Simulation summary

cubic NiCuP6 (Pn-3, No. 201), (110) face; RPBE; adsorption energy of atomic hydrogen at the GGA-RPBE level -0.18 eV
orthorhombic Rb2MgAlGe2 (Pmma, No. 51), (100) face; RPBE (remark: relaxed again to a volume 8% larger than its try's); adsorption energy of atomic hydrogen at the GGA-RPBE level -0.19 eV
monoclinic ZnRuP2O7 (P2_1/c, No. 14), (110) face; RPBE; adsorption energy of atomic hydrogen at the GGA-RPBE level -1.93 eV
tetragonal Ra3Pb2O3 (P4/nmm, No. 129), (001) face; RPBE (remark: relaxed again to a volume 8% larger than its try's); adsorption energy of atomic hydrogen at the GGA-RPBE level -0.44 eV
YbRhGaGe (Pnma), (001) surface; RPBE; adsorption energy of atomic hydrogen at the GGA-RPBE level -0.08 eV
tetragonal Mg2Ti3O2N3 (I4/mmm, No. 139), (001) face, slab: large; RPBE; adsorption energy of atomic hydrogen at the GGA-RPBE level 0.50 eV
orthorhombic BaRh2B2 (Fddd, No. 70), (111) face, slab: large; RPBE; adsorption energy of atomic hydrogen at the GGA-RPBE level -0.56 eV; adsorption energy of atomic nitrogen at the GGA-RPBE level -1.21 eV; hydrogen adsorption energy minus nitrogen adsorption energy calculated with the RPBE functional 0.65 eV
hexagonal MnNiAs (P-62m, No. 189), (11-21) face, slab: large; RPBE; adsorption energy of atomic hydrogen at the GGA-RPBE level -0.41 eV
tetragonal NiIn3 (P4/nmm, No. 129), (001) face; RPBE; adsorption energy of atomic hydrogen at the GGA-RPBE level 0.45 eV